Computed values

With r²SCAN, we obtain for tetragonal Hf4TiIn3 (P4/mmm) a d_NN(Hf–Ti) of 3.01 Å, a nearest-neighbour Hf–Hf distance of 3.08 Å and a nearest-neighbour In–In distance of 3.08 Å.